DFT results

the second transition state in the aqueous cleavage of the Ge-Ge bond of Ge(GeH3)(OH)2-GeH3 (a cluster model of germanium) by water, 2 further explicit waters, in pure water, direct path with no adduct; at this point: H transfer | ωB97M-V/SMD//B3LYP-D4 | net atomic charge of the germanium centre from intrinsic atomic orbitals 1.35 e | charge of the departing Ge atom in the intrinsic atomic orbital basis -0.22 e